Calculated properties

diamond cubic Si, point defect Fe_Si, charge 0, spin 2, about Cs symmetry, nucleus: Si with 4 Si at 2.34 to 2.36 Å, 3.92 Å from the atom with the most spin, mean of 3 alike by PBEsol on HSE06 geometries (remark: not a gapped ground state in this method; the isotropic part lacks core polarization) -> isotropic hyperfine constant a(²⁹Si) -5.42 MHz, anisotropic ²⁹Si hyperfine constant b (A∥ = a + 2b) -1.12 MHz